Calculated properties

Calculations on a surface O atom (bonded to Si, and to Si of the adsorbate; 0.4 Å below the adsorbate-free surface's top heavy atom) beside the adsorbed product of the step O-H* + SiPh(OMe)3 → O-Si(OMe)3* + C6H6 on amorphous SiO2 with 4.1 OH per nm² (coverage 0.69 per nm²) with r²SCAN+rVV10 (remark: one small patch, and a learned potential made the glass; the surface is metastable, as it has a lower form; the product may have lower forms) yield a bond length O-Si of 1.61 Å and a bond length O-Si (to the adsorbate) of 1.62 Å.